Crystal  Symmetry  Case  Method  Remark  Result
MgWRh$_{2}$  P4/mmm  -  r2SCAN  -  energy of formation -0.33 eV/atom
Sn$_{2}$Si$_{7}$C  R3m  -  N12  -  density of states within about 0.4 eV of the Fermi level 0.110 states/eV per atom
ordered Li$_{3}$As$_{0.5}$Sb$_{0.5}$  P$\bar{6}$m2  neutral interstitial O (O$_\text{i}$), pure-element reservoirs, 24-atom supercell  HSE06  doubtful: it includes the strain energy of another functional's geometry  defect formation energy -2.30 eV
(11$\bar{2}$0)-oriented LiBaP surface  P6$_{3}$/mmc  slab thickness = 11.2 Å  PBEsol  -  surface energy 0.81 J/m2
Zr$_{4}$NbAu$_{3}$  P4/mmm  In dopant on an Au site (In$_\text{Au}$) (8-fold site), 1 in every 12 substituted  r2SCAN  -  density of states within about 0.4 eV of the Fermi level 1.037 states/eV per atom
TiNbW4N6  Pmm2  neutral Ti vacancy, 48-atom cell, from the pure elements  AM05  doubtful: it includes the strain energy of another functional's geometry  defect formation energy 2.21 eV
Ga$_{6}$N$_{2}$PAs$_{3}$  P1  C dopant on a N site (C$_\text{N}$) (site 2 of 2), 1 in every 4 substituted  HSE06  -  density of states within about 0.4 eV of the Fermi level 0.099 states/eV per atom
Y$_{3}$Bi$_{2}$S  P$\bar{3}$m1  -  r2SCAN-L  doubtful: it includes the strain energy of another functional's geometry  energy of formation -1.34 eV/atom
MgAuZn2  I4/mmm  (100) surface, 6.0 Å film  HSE06  doubtful: it includes the strain energy of another functional's geometry  surface energy 1.03 J/m2
Ni$_{3}$AgAl$_{4}$  R3m  -  SevenNet-0 (machine-learned potential)  -  elastic constant C44 24.73 GPa; Poisson's ratio (Hill average) 0.379; longitudinal speed of sound in a polycrystal 5.069 km/s; transverse speed of sound in a polycrystal 2.241 km/s; elastic Debye temperature 308.4 K
MgTi$_{2}$C  R$\bar{3}$m  Si dopant on a C site (Si$_\text{C}$), 1 in every 7 substituted  HSE06  -  density of states within about 0.4 eV of the Fermi level 0.367 states/eV per atom
Cu$_{3}$BiSe$_{4}$  Pmn2$_{1}$  Cd dopant on a Cu site (Cd$_\text{Cu}$) (site 1 of 2), 1 in every 12 substituted  LDA  -  density of states within about 0.4 eV of the Fermi level 0.601 states/eV per atom
PtIn2  I4/mcm  -  PBEsol  -  density of states within about 0.2 eV of the Fermi level 0.385 states/eV per atom
BaPdCu$_{5}$P$_{2}$  P4/mmm  neutral P on the Pd site (P$_\text{Pd}$), 36-atom host supercell  PBEsol  -  density of states within about 0.4 eV of the Fermi level 0.407 states/eV per atom
kesterite Cu$_{2}$ZnSnSe$_{4}$  I$\bar{4}$  Ir dopant on a Sn site (Ir$_\text{Sn}$), 12.5% Ir-doped  LDA  doubtful  net spin moment of the cell 0.008 μB; largest spin moment on one atom 0.002 μB
MnAu$_{12}$Cu$_{3}$  P4/mmm  neutral Au on the Cu site (Au$_\text{Cu}$) (site 2 of 2), 32-atom host supercell  r2SCAN  -  mean outward shift of the defect site's first shell of neighbours 0.042 Å; largest shift of a host atom 0.068 Å
(001)-oriented LaRhBN surface  P4/nmm  slab thickness = 22.4 Å  PBEsol  -  surface energy 1.05 J/m2
YZr2Ni9  R-3m  -  HSE06  -  density of states within about 0.4 eV of the Fermi level 0.592 states/eV per atom
Ti$_{3}$Pt$_{2}$Zn  Pmma  Hf dopant on a Ti site (Hf$_\text{Ti}$) (next to 4 Pt, 4 Ti and 4 Zn), 1 in every 12 substituted  PBEsol  -  lattice constant a 13.52 Å; lattice constant b 2.822 Å; lattice constant c 4.754 Å; mean distance from the doped site to its 12 nearest neighbours 2.793 Å; change in volume per atom 1.435 %
Fe$_{4}$PtNi$_{3}$  P4/mmm  -  r2SCAN  -  lattice constant a 3.631 Å; lattice constant c 7.221 Å
ordered Ba$_{0.5}$Sr$_{0.5}$Cd$_{1.5}$Hg$_{0.5}$  R3m  -  AM05  doubtful: it includes the strain energy of another functional's geometry  energy of formation -0.33 eV/atom
La$_{2}$GaTe  Cmcm  -  PBEsol  -  volume 30.1 Å³/atom
(110)-oriented CsCl-type NpAs surface  Pm$\bar{3}$m  slab thickness = 12.1 Å  MACE-MPA-0 (machine-learned potential)  -  surface energy 0.91 J/m2
MnAsS$_{4}$  C2/m  2D slab, thickness 1 layer  HSEsol  -  net moment 0.39 μB/atom
(001)-oriented Rb$_{2}$MoO$_{2}$S$_{2}$ surface  C2/c  slab thickness = 12.7 Å  optB88-vdW  -  calculated band gap 2.40 eV
Cs$_{2}$PbTe$_{2}$  C2/c  P dopant on a Te site (P$_\text{Te}$), 1 in every 12 substituted  HSE06  -  calculated widest gap near the Fermi level 1.312 eV; calculated gap between filled and empty levels 0.632 eV; net spin moment of the cell 1 μB; largest spin moment on one atom 0.225 μB
(11$\bar{2}$0)-oriented AgSb$_{3}$ surface  R$\bar{3}$m  slab thickness = 12.6 Å  r2SCAN+D3(BJ)  doubtful: it includes the strain energy of another functional's geometry  surface energy 0.67 J/m2
Pd8Cu2In  C2/m  -  r2SCAN  -  lattice constant a 13.85 Å; lattice constant b 3.937 Å; lattice constant c 6.223 Å; density 11.20 g/cm³; mean distance to the nearest neighbour 2.668 Å; β of the conventional cell 107.2 °
ordered In$_{0.4}$Ga$_{0.6}$P$_{0.2}$Sb$_{0.8}$  Cm  -  r2SCAN  -  lattice constant a 7.562 Å; lattice constant b 4.366 Å; lattice constant c 18.09 Å
Ba$_{3}$Rh$_{3}$Cu$_{2}$IrSn$_{6}$  F222  -  PET-MAD-S 1.6 (machine-learned potential)  doubtful: the cell and its end members may not have kept one structure  energy of mixing from BaRhIrSn2 and BaRhCuSn2 in the I-4m2 structure -1.003 meV/atom
L12 Fe$_{3}$Ga  Pm$\bar{3}$m  -  PBEsol  -  density of states within about 0.4 eV of the Fermi level 0.693 states/eV per atom; spin polarisation near the Fermi level -14.73 %; shear modulus (Hill average) 65.84 GPa; Young's modulus (Hill average) 177.1 GPa; elastic constant C11 217.8 GPa; elastic constant C12 176.2 GPa
CrCuAl  P4/nmm  Cd dopant on an Al site (Cd$_\text{Al}$), 1 in every 8 substituted  WC  -  density of states within about 0.4 eV of the Fermi level 0.476 states/eV per atom